{"compound": "Ni3Sc2Y", "system": "(110)-oriented slab, ≈9-Å-thick layer", "method": "HSE06", "workfunction [eV]": 3.30}
{"compound": "Ga3PtSc2YGe2(010) surface", "space_group": "Amm2, orthorhombic", "system": "film 11.9 angstroms in thickness", "method": "r2SCAN+SOC", "workfunction [eV]": 3.54}
{"compound": "LaPt2B2C (lanthanum platinum borocarbide)", "space_group": "I4/mmm, tetragonal", "system": "(100) facet, film 5.8 angstroms in thickness", "method": "r2SCAN", "workfunction [eV]": 4.07}
{"compound": "NiSrGe2(001) surface", "space_group": "Cmcm, orthorhombic", "system": "film 4.2 angstroms in thickness", "method": "PBEsol", "workfunction [eV]": 3.36}
{"compound": "LaPdNiGe2", "space_group": "P4/nmm", "system": "(100) surface, 4.2 Å film", "method": "optB88-vdW", "workfunction [eV]": 3.83}
{"compound": "Rh6Ca2B(111) surface", "space_group": "Fm-3m, cubic", "system": "film 18.7 angstroms in thickness", "method": "BEEF-vdW", "workfunction [eV]": 4.15}
{"compound": "Mo2W3V3(100) surface", "space_group": "Immm, orthorhombic", "system": "film 4.6 angstroms in thickness", "method": "PBEsol", "workfunction [eV]": 4.23}
{"compound": "In2AgNi2(11-20) surface", "space_group": "P3m1, trigonal", "system": "film 4.3 angstroms in thickness", "method": "PBEsol", "workfunction [eV]": 4.39}
{"compound": "IrTi2Ge2(100) surface", "space_group": "P4/mnc, tetragonal", "system": "film 12.8 angstroms in thickness", "method": "SOGGA", "workfunction [eV]": 3.94}
{"compound": "Ag2Pd6Pt(100) surface", "space_group": "C2/m, monoclinic", "system": "film 4.1 angstroms in thickness", "method": "HSE06", "workfunction [eV]": 4.52}
{"compound": "Ni2WTi3(110) surface", "space_group": "P4/mmm, tetragonal", "system": "film 8.7 angstroms in thickness", "method": "SOGGA", "workfunction [eV]": 4.34}
{"compound": "Al5TaTi4(110) surface", "space_group": "P4/mmm, tetragonal", "system": "film 4.0 angstroms in thickness", "method": "r2SCAN", "workfunction [eV]": 4.03}
{"compound": "GaCu2RuSc4(10-10) surface", "space_group": "R-3m, rhombohedral", "system": "film 3.9 angstroms in thickness", "method": "r2SCAN", "workfunction [eV]": 3.10}
{"compound": "NbScGe(001) surface", "space_group": "I4/mmm, tetragonal", "system": "film 14.8 angstroms in thickness", "method": "PBEsol", "workfunction [eV]": 2.97}
{"compound": "InZnBa(010) surface", "space_group": "C2/m, monoclinic", "system": "film 10.0 angstroms in thickness", "method": "LDA", "workfunction [eV]": 2.58}
{"compound": "AlGa2Ca4(10-11) surface", "space_group": "R-3m, rhombohedral", "system": "film 4.4 angstroms in thickness", "method": "PBEsol+D3(BJ)", "workfunction [eV]": 2.35}